Simulation summary

r²SCAN run on Na2InNbO4 (I-42m) finished: volumetric mass density = 4.021 g/cm3, mean nearest-neighbor separation = 2.087 angstrom, a-axis length = 5.837 angstrom, lattice constant c = 7.702 angstrom, mean distance d_avg of the 8 nearest atoms from the In site = 2.996 angstrom
r²SCAN run on VMo2W3 (P4/mmm) finished: volumetric mass density = 14.33 g/cm3, mean nearest-neighbor separation = 2.705 angstrom, a-axis length = 3.133 angstrom, lattice constant c = 9.376 angstrom, mean distance d_avg of the 14 nearest atoms from the Mo site = 2.899 angstrom
r²SCAN run on ZnSiBi2 (I-42d) finished: volumetric mass density = 6.941 g/cm3, mean nearest-neighbor separation = 2.706 angstrom, a-axis length = 6.282 angstrom, lattice constant c = 12.40 angstrom, mean distance d_avg of the 4 nearest atoms from the Bi site = 2.708 angstrom
r²SCAN run on Hf4ON (Cmmm) finished: volumetric mass density = 13.40 g/cm3, mean nearest-neighbor separation = 2.196 angstrom, a-axis length = 7.529 angstrom, b-axis lattice constant = 7.540 angstrom, lattice constant c = 3.248 angstrom, mean distance d_avg of the 6 nearest atoms from the O site = 2.261 angstrom